Calculated properties

We ran PBEsol on Sc<sub>2</sub>HgSe<sub>4</sub> (space group P-42m) and found that its C13 is 21.36 GPa, its C33 is 32.57 GPa, its C44 is 10.32 GPa, its VRH Poisson's ratio is 0.355, its longitudinal wave velocity of the polycrystalline aggregate is 2.685 km s⁻¹ and its aggregate shear-wave velocity V<sub>S</sub> is 1.272 km s⁻¹. When KGeP (space group R3m) is calculated with PBEsol, the C13 is 15.58 GPa, the C33 is 72.35 GPa, the C44 is 21.86 GPa, the VRH Poisson's ratio is 0.221, the longitudinal wave velocity of the polycrystalline aggregate is 4.860 km s⁻¹ and the aggregate shear-wave velocity V<sub>S</sub> is 2.909 km s⁻¹. When La2NCl (space group R-3m) is calculated with HSE06, the C13 is 51.29 GPa, the C33 is 104.3 GPa, the C44 is 48.29 GPa, the VRH Poisson's ratio is 0.274, the longitudinal wave velocity of the polycrystalline aggregate is 4.460 km s⁻¹ and the aggregate shear-wave velocity V<sub>S</sub> is 2.488 km s⁻¹. We ran PBEsol on Sr2PtZn (space group R3m) and found that its C13 is 11.62 GPa, its C33 is 27.40 GPa, its C44 is 6.05 GPa, its free-carrier plasma energy averaged over all directions is 3.607 eV, its Drude ħω_p (ab-plane component) is 3.608 eV and its ω<sub>p</sub> ∥ c is 3.607 eV. We ran PBEsol on VCu<sub>3</sub>Se<sub>3</sub>Te (space group R3m) and found that its C13 is 28.19 GPa, its C33 is 69.81 GPa, its C44 is 26.92 GPa, its VRH Poisson's ratio is 0.258, its longitudinal wave velocity of the polycrystalline aggregate is 3.522 km s⁻¹ and its aggregate shear-wave velocity V<sub>S</sub> is 2.011 km s⁻¹. When VPtS3Se (space group P3m1) is calculated with rVV10, the C13 is 26.20 GPa, the C33 is 34.88 GPa, the C44 is 17.12 GPa, the largest local magnetic moment (spin contribution) is 1.131 μ_B and the VRH Poisson's ratio is 0.268. We ran PBEsol on TlGaAlP3 (space group P3m1) and found that its C13 is 39.99 GPa, its C33 is 149.1 GPa, its C44 is 34.63 GPa, its VRH Poisson's ratio is 0.273, its longitudinal wave velocity of the polycrystalline aggregate is 5.090 km s⁻¹ and its aggregate shear-wave velocity V<sub>S</sub> is 2.844 km s⁻¹. When InCdPSe (space group R3m) is calculated with PBEsol, the C13 is 37.86 GPa, the C33 is 105.0 GPa, the C44 is 19.63 GPa, the VRH Poisson's ratio is 0.326, the longitudinal wave velocity of the polycrystalline aggregate is 4.138 km s⁻¹ and the aggregate shear-wave velocity V<sub>S</sub> is 2.103 km s⁻¹. When LiGaSnS4 (space group I-4) is calculated with PBEsol, the C13 is 26.51 GPa, the C33 is 46.49 GPa, the C44 is 26.51 GPa, the VRH Poisson's ratio is 0.260, the longitudinal wave velocity of the polycrystalline aggregate is 3.763 km s⁻¹ and the aggregate shear-wave velocity V<sub>S</sub> is 2.145 km s⁻¹. When AlGaNiCu (space group P4mm) is calculated with PBEsol, the C13 is 136.4 GPa, the C33 is 170.9 GPa, the C44 is 90.41 GPa, the free-carrier plasma energy averaged over all directions is 6.798 eV, the Drude ħω_p (ab-plane component) is 7.092 eV and the ω<sub>p</sub> ∥ c is 6.167 eV. When PtSrBaSi (space group R3m) is calculated with PBEsol, the C13 is 5.88 GPa, the C33 is 27.83 GPa, the C44 is 2.34 GPa, the free-carrier plasma energy averaged over all directions is 2.491 eV, the Drude ħω_p (ab-plane component) is 2.979 eV and the ⟨ρλ⟩ (orientational average) is 36.44 10⁻¹⁶ Ω m². We ran PBEsol on MgLiNaTe<sub>2</sub> (space group P3m1) and found that its C13 is 13.56 GPa, its C33 is 34.63 GPa, its C44 is 11.65 GPa, its VRH Poisson's ratio is 0.277, its longitudinal wave velocity of the polycrystalline aggregate is 3.364 km s⁻¹ and its aggregate shear-wave velocity V<sub>S</sub> is 1.868 km s⁻¹. When NiCuW<sub>2</sub> (space group P4/mmm) is calculated with PBEsol, the C13 is 234.2 GPa, the C33 is 293.6 GPa, the C44 is 148.2 GPa, the free-carrier plasma energy averaged over all directions is 5.929 eV, the Drude ħω_p (ab-plane component) is 6.304 eV and the ω<sub>p</sub> ∥ c is 5.098 eV. We ran LDA on Ru<sub>2</sub>WSi (space group P4/mmm) and found that its C13 is 250.4 GPa, its C33 is 464.4 GPa, its C44 is 167.6 GPa, its VRH Poisson's ratio is 0.293, its longitudinal wave velocity of the polycrystalline aggregate is 6.401 km s⁻¹ and its aggregate shear-wave velocity V<sub>S</sub> is 3.466 km s⁻¹. We ran PBEsol on RhIrSrO<sub>6</sub> (space group P312) and found that its C13 is 60.10 GPa, its C33 is 84.81 GPa, its C44 is 36.56 GPa, its largest local magnetic moment (spin contribution) is 0.481 μ_B, its VRH Poisson's ratio is 0.329 and its longitudinal wave velocity of the polycrystalline aggregate is 4.731 km s⁻¹. When GaLa<sub>2</sub>Te (space group P4/mmm) is calculated with PBEsol, the C13 is 13.68 GPa, the C33 is 145.8 GPa, the C44 is 14.48 GPa, the free-carrier plasma energy averaged over all directions is 3.184 eV, the Drude ħω_p (ab-plane component) is 2.985 eV and the ω<sub>p</sub> ∥ c is 3.548 eV. We ran PBEsol on Ga<sub>2</sub>InLuN<sub>4</sub> (space group I-4) and found that its C13 is 134.2 GPa, its C33 is 182.2 GPa, its C44 is 87.86 GPa, its VRH Poisson's ratio is 0.334, its longitudinal wave velocity of the polycrystalline aggregate is 5.576 km s⁻¹ and its aggregate shear-wave velocity V<sub>S</sub> is 2.782 km s⁻¹. We ran PBEsol on Sr<sub>4</sub>GeS<sub>5</sub> (space group I4/mmm) and found that its C13 is 18.59 GPa, its C33 is 127.8 GPa, its C44 is 23.18 GPa, its VRH Poisson's ratio is 0.245, its longitudinal wave velocity of the polycrystalline aggregate is 5.140 km s⁻¹ and its aggregate shear-wave velocity V<sub>S</sub> is 2.987 km s⁻¹. When MgScZr2 (space group P4mm) is calculated with PBEsol, the C13 is 57.03 GPa, the C33 is 85.31 GPa, the C44 is 49.89 GPa, the free-carrier plasma energy averaged over all directions is 3.095 eV, the Drude ħω_p (ab-plane component) is 3.351 eV and the ω<sub>p</sub> ∥ c is 2.506 eV. We ran PBEsol on SnCu<sub>2</sub>Ba (space group R-3m) and found that its C13 is 20.51 GPa, its C33 is 73.60 GPa, its C44 is 14.77 GPa, its free-carrier plasma energy averaged over all directions is 4.291 eV, its Drude ħω_p (ab-plane component) is 4.894 eV and its ⟨ρλ⟩ (orientational average) is 19.11 10⁻¹⁶ Ω m². We ran LDA on LuKO<sub>2</sub> (space group P6<sub>3</sub>/mmc) and found that its C13 is 43.69 GPa, its C33 is 183.7 GPa, its C44 is 41.41 GPa, its VRH Poisson's ratio is 0.250, its longitudinal wave velocity of the polycrystalline aggregate is 5.130 km s⁻¹ and its aggregate shear-wave velocity V<sub>S</sub> is 2.960 km s⁻¹. We ran PBEsol on InGa3Al4As8 (space group R3m) and found that its C13 is 35.38 GPa, its C33 is 136.6 GPa, its C44 is 33.59 GPa, its VRH Poisson's ratio is 0.264, its empirically estimated Vickers hardness is 5.804 GPa and its longitudinal wave velocity of the polycrystalline aggregate is 5.117 km s⁻¹. We ran BLYP on BaPtZn (space group P-6m2) and found that its C13 is 33.72 GPa, its C33 is 72.30 GPa, its C44 is 23.08 GPa, its VRH Poisson's ratio is 0.319, its longitudinal wave velocity of the polycrystalline aggregate is 3.251 km s⁻¹ and its aggregate shear-wave velocity V<sub>S</sub> is 1.675 km s⁻¹. When Sc<sub>3</sub>C (space group R-3m) is calculated with PBEsol, the C13 is 26.35 GPa, the C33 is 134.9 GPa, the C44 is 10.01 GPa, the free-carrier plasma energy averaged over all directions is 2.352 eV, the Drude ħω_p (ab-plane component) is 2.431 eV and the ω<sub>p</sub> ∥ c is 2.186 eV. We ran PBEsol on In<sub>3</sub>RuFe<sub>2</sub> (space group P4/mmm) and found that its C13 is 124.2 GPa, its C33 is 205.0 GPa, its C44 is 71.21 GPa, its largest local magnetic moment (spin contribution) is 2.080 μ_B, its VRH Poisson's ratio is 0.330 and its longitudinal wave velocity of the polycrystalline aggregate is 4.355 km s⁻¹. When Sc<sub>2</sub>SiS (space group R-3m) is calculated with PBEsol, the C13 is 70.13 GPa, the C33 is 153.3 GPa, the C44 is 80.54 GPa, the VRH Poisson's ratio is 0.317, the longitudinal wave velocity of the polycrystalline aggregate is 6.443 km s⁻¹ and the aggregate shear-wave velocity V<sub>S</sub> is 3.335 km s⁻¹. We ran PBEsol on Cu<sub>3</sub>La (space group R-3m) and found that its C13 is 53.14 GPa, its C33 is 121.9 GPa, its C44 is 21.12 GPa, its free-carrier plasma energy averaged over all directions is 4.587 eV, its Drude ħω_p (ab-plane component) is 5.170 eV and its ω<sub>p</sub> ∥ c is 3.110 eV. When Ag<sub>2</sub>SrSe<sub>2</sub> (space group P-3m1) is calculated with r2SCAN, the C13 is 36.64 GPa, the C33 is 82.07 GPa, the C44 is 13.86 GPa, the VRH Poisson's ratio is 0.342, the longitudinal wave velocity of the polycrystalline aggregate is 3.552 km s⁻¹ and the aggregate shear-wave velocity V<sub>S</sub> is 1.739 km s⁻¹. When Ca<sub>2</sub>SrS<sub>3</sub> (space group P-3m1) is calculated with PBEsol, the C13 is 38.07 GPa, the C33 is 100.1 GPa, the C44 is 47.27 GPa, the VRH Poisson's ratio is 0.229, the longitudinal wave velocity of the polycrystalline aggregate is 5.992 km s⁻¹ and the aggregate shear-wave velocity V<sub>S</sub> is 3.555 km s⁻¹. We ran rVV10 on Mg<sub>2</sub>AsPS<sub>6</sub> (space group R3) and found that its C13 is 8.58 GPa, its C33 is 35.19 GPa, its C44 is 7.66 GPa and its VRH Poisson's ratio is 0.255. When Zn<sub>2</sub>CdBe<sub>3</sub>S<sub>6</sub> (space group P3m1) is calculated with PBEsol, the C13 is 46.68 GPa, the C33 is 188.1 GPa, the C44 is 30.21 GPa, the VRH Poisson's ratio is 0.297, the longitudinal wave velocity of the polycrystalline aggregate is 5.959 km s⁻¹ and the aggregate shear-wave velocity V<sub>S</sub> is 3.200 km s⁻¹. We ran PBEsol on BaCa3Se4 (space group P63/mmc) and found that its C13 is 31.58 GPa, its C33 is 86.31 GPa, its C44 is 36.73 GPa, its VRH Poisson's ratio is 0.243, its longitudinal wave velocity of the polycrystalline aggregate is 4.495 km s⁻¹ and its aggregate shear-wave velocity V<sub>S</sub> is 2.618 km s⁻¹.